Computed values

[r2SCAN+D3(BJ)-ATM] Zn2SeS (P3m1, #156), uniaxially strained by +1% along [11-20]: frequency of the lowest Γ-point optical mode (negative values denote imaginary frequencies) = 46.33 cm-1, mean clamped-ion dielectric constant = 5.838, orientationally averaged refractive index in the long-wavelength limit = 2.416
[PET-OMat-S (machine-learned potential)] Pt2PdNiSi4 (Pm, #6): frequency of the lowest Γ-point optical mode (negative values denote imaginary frequencies) = 52.38 cm-1
[MACE-MPA-0 (machine-learned potential)] La2LuInO6 (R3, #146): frequency of the lowest Γ-point optical mode (negative values denote imaginary frequencies) = 111.2 cm-1
[PBE+D3(BJ)] CuGaS2 (P4/mmm, #123), uniaxially strained by -1.6% along [001]: frequency of the lowest Γ-point optical mode (negative values denote imaginary frequencies) = 62.22 cm-1
[MACE-MPA-0 (machine-learned potential)] WMo2N3 (P-3m1, #164): frequency of the lowest Γ-point optical mode (negative values denote imaginary frequencies) = 68.12 cm-1
[MACE-MPA-0 (machine-learned potential)] Ca3BaO (Pm-3m): frequency of the lowest Γ-point optical mode (negative values denote imaginary frequencies) = -150.7 cm-1
[GGA-PBEsol] TaTiSi2 (Cmmm): frequency of the lowest Γ-point optical mode (negative values denote imaginary frequencies) = 30.83 cm-1
[DFT-LDA] Mg4As2Se (P4/mmm, #123): frequency of the lowest Γ-point optical mode (negative values denote imaginary frequencies) = 19.21 cm-1
[PET-OMAD-S (machine-learned potential)] wurtzite SiGe, uniaxial ε_[11-20] = -4.5%, ε_⊥ = 0: frequency of the lowest Γ-point optical mode (negative values denote imaginary frequencies) = 62.84 cm-1
[MACE-MPA-0 (machine-learned potential)] NbRu (P-6m2, #187): frequency of the lowest Γ-point optical mode (negative values denote imaginary frequencies) = 53.36 cm-1
[PET-OMat-S (machine-learned potential)] Cs2PbGeCl6 (P4/mmm, #123): frequency of the lowest Γ-point optical mode (negative values denote imaginary frequencies) = -162.5 cm-1
[GFN1-xTB (tight binding)] Ge3Si (P-4m2, #115), uniaxially strained by +2% along [001]: frequency of the lowest Γ-point optical mode (negative values denote imaginary frequencies) = 72.38 cm-1